First-principles data

[DFT (LDA)] InPbS3 (P-31m) (remark: doubtful: it includes the strain energy of another functional's geometry): formation energy from the elements = -0.3 eV/atom
[DFT-PBEsol] MoV2C2 (R-3m): formation energy from the elements = -0.3 eV/atom
[r²SCAN+SOC] Ta2Si (I4/mcm): formation energy from the elements = -0.6 eV/atom [experiment: formation enthalpy = -125.6 kJ/mol, or -0.4339 eV/atom (298 K)]
[DFT (LDA)] ScAlGe (P-62m) (remark: doubtful: it includes the strain energy of another functional's geometry): formation energy from the elements = -0.6 eV/atom
[optB88-vdW] Fe2CoGe (P4/mmm) (remark: doubtful: it includes the strain energy of another functional's geometry): formation energy from the elements = -0.1 eV/atom
[r²SCAN+SOC] Ir3Si2Al (P4/mmm): formation energy from the elements = -0.6 eV/atom
[DFT-HSE06] Ta4ZnAlN2 (P-6m2): formation energy from the elements = -0.6 eV/atom
[optB88-vdW] Nb2Ru (P-3m1): formation energy from the elements = -0.2 eV/atom